DFT results

| Compound | Symmetry | Case | Method | Result |
|---|---|---|---|---|
| Al1 Ga4 Ni6 Si1 | I4/mmm | - | vdW-DF2 | density of states within about 0.4 eV of the Fermi level 0.393 states/eV per atom |
| CdRh2In | Fm-3m | - | HSE06 | density of states within about 0.4 eV of the Fermi level 0.295 states/eV per atom; highest zone-centre vibration of the computed cell 190.0 cm⁻¹ |
| La6 O2 Pb3 | I4/mmm | - | HSE06 | density of states within about 0.4 eV of the Fermi level 0.432 states/eV per atom |
| Ge | Cmmm | - | r²SCAN | density of states within about 0.4 eV of the Fermi level 0.373 states/eV per atom; highest zone-centre vibration of the computed cell 162.6 cm⁻¹ |
| Al5 Ni1 | I4/mcm | - | PBEsol | density of states within about 0.4 eV of the Fermi level 0.287 states/eV per atom |
| Nb5Fe | P4/mmm | - | PBEsol+SOC | density of states within about 0.4 eV of the Fermi level 1.043 states/eV per atom; largest spin moment on one atom 1.164 μB; largest orbital moment on one atom, in size 0.032 μB |
| Ge1 Se1 | P1̄ | - | HSEsol | density of states within about 0.4 eV of the Fermi level 0.072 states/eV per atom |
| C4 Ge7 Sn1 | P3m1 | uniaxially strained by +0.5% along [112̄0] | PBEsol | density of states within about 0.4 eV of the Fermi level 0.170 states/eV per atom; energy relative to the unstrained cell 0.218 meV/atom; uniaxial stress, positive in tension 0.865 GPa |
| C3 Cr4 N1 Ti4 | I4mm | - | BEEF-vdW | density of states within about 0.4 eV of the Fermi level 0.436 states/eV per atom |
| O4 W2 Zn1 | Fd3̄m | under biaxial strain of -0.75% in the (111) plane | HISS | density of states within about 0.4 eV of the Fermi level 0.276 states/eV per atom; energy relative to the unstrained cell 0.472 meV/atom; mean in-plane stress, positive in tension -1.004 GPa |
| Cr1 Mo5 V4 | Amm2 | - | LDA | density of states within about 0.4 eV of the Fermi level 0.686 states/eV per atom |
| O8 P2 Sr1 Ta1 | C2/m | - | LDA | density of states within about 0.4 eV of the Fermi level 0.440 states/eV per atom |
| HfV2Al2In2 | Imm2 | - | LAK | density of states within about 0.4 eV of the Fermi level 0.516 states/eV per atom |
| Al1 C1 Ga1 N1 Y6 | F4̄3m | - | LDA | density of states within about 0.4 eV of the Fermi level 0.318 states/eV per atom; energy of mixing from Y6AlGaN2 and Y6AlGaC2 in the Fm-3m structure -9.555 meV/atom |
| Al1 Ir1 Rh1 Ta1 | R3m | - | HSE06 | density of states within about 0.4 eV of the Fermi level 0.643 states/eV per atom |
| Ag1 P1 S1 | Pnma | - | SG4 | density of states within about 0.4 eV of the Fermi level 0.069 states/eV per atom |